## SnGeSi2O8 [C2/m]
PBEsol results
average volume per atom: 9 Å³/atom

## LaFe2C2 (lanthanum iron carbide) [I4/mmm], +4.5% (001) biaxial strain
MS1 results
density of electronic states g(E) within roughly 0.2 eV on either side of the Fermi level: 0.453 states/eV per atom
strain energy per atom: 35.99 meV per atom
half-trace of the in-plane stress tensor (compression negative): 12.10 GPa

## Ba3Sc2Cu2O5S2 [I4/mmm], -0.75% uniaxial strain along [001]
PBEsol results
remark: without LO-TO splitting
ω_max(Γ): 714 cm-1

## CdNSe3 [R-3]
r²SCAN+D3(BJ) results
average volume per atom: 21 Å³/atom

## Cs2Ba2BiSb (cesium barium bismuth antimonide) [P-4m2]
HSE06 results
theoretical E_gap: 1.2 eV

## ZrSi2-type HfGe2, under uniaxial strain of +1% in the [001] direction
mTASK results
density of electronic states g(E) within roughly 0.2 eV on either side of the Fermi level: 0.234 states/eV per atom

## MoVTe4 [P-6m2]
optB86b-vdW results
formation energy from the elements: -0.3 eV per atom

## NiP2 [P21/c]
vdW-DF3-opt2 results
remark: doubtful: it includes the strain energy of another functional's geometry
total energy with respect to the pyrite-type structure: 129.0 meV per atom

## Re-Rh compound ReRh2 [Cmcm], P = 5 GPa
r2SCAN results
cell parameter a: 2.690 Å
b: 14.12 Å
unit-cell parameter c: 4.321 Å
density ρ: 15.86 g cm⁻³
avg. NN distance rNN: 2.650 Å
minimum first-shell distance around Rh: 2.634 Å

## PbRuTeO6 [P312]
HISS results
net spin moment: 0.2 μB per atom

## Sn7Ge (tin germanide) [Cm], P = 4 GPa
PET-OMat-S (machine-learned potential) results
remark: without LO-TO splitting
ω_max(Γ): 223 cm-1

## ZnMoS4 (zinc molybdenum sulfide) [P2/c]
PET-MAD-S 1.6 (machine-learned potential) results
remark: without LO-TO splitting
ω_max(Γ): 452 cm-1

## CaCo2O6 (calcium cobalt oxide) [P-31m], under uniaxial strain of +1.5% in the [11-20] direction
HSE06 results
remark: doubtful: the run may have ended in a false, metastable or unconverged electronic or spin state
near-EF spin polarization: -100 %

## AlB2P2As [I-4m2]
PBEsol results
formation energy from the elements: -0.2 eV per atom

## BaTa2O6 [P4/mmm]
HSE06 results
theoretical direct gap Eg,dir: 3.947 eV
experimental value: BaTa2O6 (tetragonal, P4/mbm): band gap = 3.8 eV

## LaVO4 (lanthanum vanadium oxide) [I41/a]
HSE06 results
maximum zone-centre phonon frequency ω_max of the modelled cell: 878.8 cm-1

## CaLa2Mg [P4/mmm]
PBEsol results
elastic Debye temperature θD: 193.3 K

## In2Al4As3PSb2 [C2]
HSE06 results
theoretical E_gap: 1.2 eV

## In7N2P4As [R3m], -0.75% uniaxial strain along [11-20]
PET-MAD-S 1.6 (machine-learned potential) results
lowest zone-center optical phonon frequency (negative if imaginary): 28.59 cm-1

## ZrNi2Si2 (zirconium nickel silicide) [I4/mmm], ε = +1.5% along [001], all other strain components zero
PBEsol results
c-axis resistivity–mean free path product: 7.361 10⁻¹⁶ Ω m²
strain energy per atom: 2.755 meV per atom
uniaxial stress (+ tensile, − compressive): 4.234 GPa

## AgNCO [Cmcm]
rVV10 results
remark: doubtful: it relaxed to a cell whose proportions differ from the given one's by over 8%
average volume per atom: 15 Å³/atom

## AgSbAsF12 [P1]
rVV10 results
formation energy from the elements: -2.0 eV per atom

## W-Nb compound W3Nb [Ama2]
HSE06 results
theoretical E_gap: 0.0 eV

## LuSbI6 [C2], +2% (001) biaxial strain
HSE06+D3(BJ) results
remark: without LO-TO splitting
ω_max(Γ): 162 cm-1